{"formula": "Na2MgSi5O12 clinopyroxene", "xc": "HSE06", "computed energy band gap [eV]": 7.0}
{"formula": "KGeBr3", "sg": "No. 11", "xc": "HSE06", "computed energy band gap [eV]": 3.8}
{"formula": "C14H8Cd3N10S6", "sg": "P-1", "xc": "HSE06", "computed energy band gap [eV]": 3.7}
{"formula": "RaSrSi", "sg": "No. 62", "xc": "r²SCAN", "computed energy band gap [eV]": 0.2}
{"formula": "ordered Cs0.4Na0.6Cl", "sg": "No. 71", "xc": "HSE06", "computed energy band gap [eV]": 5.8}
{"formula": "Na2MnGeF6", "sg": "No. 146", "xc": "HSE06", "computed energy band gap [eV]": 4.5}
{"formula": "Cs2Li2NpS4", "sg": "No. 12", "xc": "HSE06", "computed energy band gap [eV]": 2.7}
{"formula": "Ba4Hf3O10", "sg": "No. 139", "xc": "GW (G0W0@r2SCAN)", "computed energy band gap [eV]": 5.7}
{"formula": "Ba6RhAu2O", "sg": "No. 14", "xc": "r²SCAN", "computed energy band gap [eV]": 0.0}
{"formula": "Rb3Ba2PaS6", "sg": "No. 12", "xc": "HSE06", "computed energy band gap [eV]": 3.4}
{"formula": "CuMn5Br12", "sg": "No. 12", "xc": "HSE06", "computed energy band gap [eV]": 1.6}
{"formula": "Fr2TeO2F4", "sg": "C2/m", "xc": "HSE06", "computed energy band gap [eV]": 4.9}
{"formula": "Pd9In2Sb", "sg": "No. 123", "xc": "r²SCAN", "computed energy band gap [eV]": 0.0}
{"formula": "L12 Mn3Ir", "sg": "Pm-3m", "xc": "r²SCAN", "computed energy band gap [eV]": 0.0, "observed": "band gap 0 eV (L12 (AuCu3 type), metallic, no gap)"}
{"formula": "CsK2Fe3(P2O7)2Cl", "sg": "No. 2", "xc": "HSE06", "computed energy band gap [eV]": 4.0}
{"formula": "AgMgF3", "sg": "No. 148", "xc": "HSE06", "computed energy band gap [eV]": 4.0}